Relaxed structures from a DFT study of Cl at the coincidence interface of Mo(110) with two sheets of graphene

They can include metastable forms and reference structures, such as a clean host or a free molecule. Learned potentials proposed many of the starting structures, and made any amorphous part.

A slab (C88ClMo96), relaxed in r2SCAN+rVV10 with the first 60 atoms held:
185
Lattice="1.8149 10.2666 0 -9.9819 5.1333 0 0 0 30.06" pbc="T T F"
C -5.473 10.73 9.573
C -4.086 11.024 9.614
C -4.894 8.398 9.722
C -5.863 9.403 9.737
C -6.438 11.729 9.739
C -3.52 8.694 9.757
C -3.122 10.023 9.778
C -3.699 12.345 9.825
C -6.036 13.057 9.795
C -4.665 13.352 9.801
C -5.284 7.086 10
C -2.564 7.698 10.038
C -6.088 4.4 10.061
C -4.325 6.07 10.112
C -2.96 6.374 10.145
C -7.204 9.109 10.107
C -1.772 10.313 10.148
C -7.791 11.437 10.077
C -6.99 14.052 10.092
C -4.173 2.376 10.19
C -4.732 4.732 10.185
C -8.411 5.111 10.191
C -7.046 5.419 10.156
C -6.639 6.76 10.165
C 1.209 7.289 10.248
C -1.184 7.99 10.241
C -8.188 10.099 10.226
C -3.769 3.719 10.337
C -2.386 4.034 10.342
C 0.403 4.657 10.347
C -1.989 5.363 10.343
C -0.193 6.996 10.321
C -8.987 7.451 10.337
C -7.604 7.77 10.289
C -0.783 9.33 10.274
C -1.373 11.651 10.318
C -8.371 13.76 10.276
C -1.795 1.696 10.385
C 0.005 3.324 10.447
C -0.593 5.658 10.414
C -9.383 6.122 10.379
C 0.618 9.624 10.358
C -0.797 0.695 10.466
C -1.396 3.029 10.454
Mo -7.962 4.524 12.526
Mo -5.227 4.489 12.514
Mo -3.43 7.044 12.519
Mo -6.158 7.075 12.505
Mo -7.042 9.609 12.515
Mo -7.939 12.18 12.54
Mo -2.529 12.222 12.537
Mo -1.604 1.899 12.626
Mo -2.489 4.467 12.597
Mo 0.206 4.518 12.61
Mo -8.897 7.095 12.6
Mo -0.707 7.073 12.592
Mo -4.327 9.641 12.594
Mo -1.64 9.649 12.56
Mo 1.114 9.608 12.603
Mo -5.235 12.199 12.588
Cl -0.879 2.66 4.083
C -4.288 9.618 6.5
C -5.271 10.624 6.477
C -4.866 11.956 6.529
C -4.692 8.289 6.594
C -1.936 8.92 6.638
C -2.913 9.927 6.562
C -6.647 10.316 6.554
C -7.625 11.323 6.609
C -3.492 12.26 6.642
C -7.221 12.654 6.614
C -5.846 12.961 6.603
C -7.261 4.019 6.741
C 0.988 5.881 6.745
C 0.01 6.89 6.745
C -3.713 7.285 6.696
C -2.339 7.59 6.69
C -6.066 7.986 6.693
C 0.412 8.22 6.723
C -7.048 8.991 6.69
C -0.565 9.229 6.731
C -2.511 11.255 6.664
C -8.197 13.66 6.726
C -4.909 3.317 6.795
C -5.888 4.324 6.798
C -5.487 5.653 6.832
C -4.113 5.96 6.827
C -1.363 6.584 6.798
C -6.465 6.661 6.822
C -3.54 3.623 6.939
C 0.588 4.558 6.892
C -8.238 5.023 6.854
C -3.137 4.954 6.931
C -1.762 5.259 6.937
C -7.837 6.353 6.912
C -8.413 8.686 6.876
C -0.165 10.554 6.857
C -1.146 11.559 6.856
C -7.797 14.986 6.854
C -0.608 0.59 6.961
C -2.562 2.617 6.997
C -0.783 4.255 7.015
C -8.814 7.359 6.985
C -0.205 1.918 7.053
C -1.187 2.925 7.071
Mo -6.163 3.215 14.708
Mo -3.447 3.212 14.74
Mo -7.05 5.778 14.701
Mo -4.333 5.789 14.698
Mo -2.513 8.337 14.733
Mo 0.204 8.344 14.741
Mo -7.935 8.355 14.732
Mo -5.224 8.352 14.702
Mo -8.848 10.924 14.735
Mo -6.142 10.928 14.715
Mo -3.435 10.903 14.725
Mo -0.723 10.903 14.748
Mo -7.059 13.487 14.735
Mo -0.7 3.216 14.78
Mo -9.772 5.779 14.768
Mo -1.61 5.783 14.761
Mo -1.616 1.932 16.972
Mo -7.955 4.494 16.957
Mo -5.245 4.502 16.955
Mo -2.526 4.503 16.963
Mo 0.214 4.498 16.97
Mo -8.859 7.061 16.963
Mo -6.141 7.063 16.954
Mo -3.431 7.068 16.955
Mo -0.698 7.061 16.969
Mo -7.048 9.631 16.96
Mo -4.335 9.632 16.953
Mo -1.614 9.628 16.967
Mo 1.109 9.633 16.971
Mo -7.957 12.2 16.964
Mo -5.238 12.198 16.955
Mo -2.525 12.2 16.964
Mo -6.149 3.218 19.192
Mo -3.429 3.216 19.193
Mo -0.702 3.215 19.19
Mo -9.775 5.781 19.191
Mo -7.053 5.782 19.192
Mo -4.333 5.782 19.191
Mo -1.611 5.781 19.19
Mo -7.957 8.348 19.193
Mo -5.238 8.346 19.191
Mo -2.519 8.349 19.189
Mo 0.205 8.348 19.197
Mo -8.866 10.914 19.197
Mo -6.144 10.914 19.19
Mo -3.428 10.916 19.191
Mo -0.706 10.915 19.198
Mo -7.052 13.481 19.19
Mo -1.61 1.931 21.426
Mo -7.961 4.5 21.426
Mo -5.24 4.498 21.426
Mo -2.517 4.497 21.426
Mo 0.205 4.499 21.426
Mo -8.869 7.066 21.427
Mo -6.146 7.065 21.425
Mo -3.425 7.063 21.426
Mo -0.703 7.066 21.428
Mo -7.053 9.629 21.426
Mo -4.331 9.631 21.425
Mo -1.61 9.633 21.427
Mo 1.113 9.631 21.428
Mo -7.961 12.197 21.427
Mo -5.24 12.199 21.425
Mo -2.519 12.2 21.426
Mo -6.148 3.216 23.556
Mo -3.425 3.216 23.554
Mo -0.702 3.215 23.555
Mo -9.777 5.782 23.555
Mo -7.055 5.78 23.556
Mo -4.331 5.783 23.555
Mo -1.61 5.782 23.554
Mo -7.961 8.347 23.554
Mo -5.239 8.348 23.556
Mo -2.519 8.349 23.556
Mo 0.205 8.348 23.555
Mo -8.868 10.914 23.554
Mo -6.145 10.914 23.555
Mo -3.426 10.916 23.555
Mo -0.703 10.916 23.554
Mo -7.053 13.481 23.556
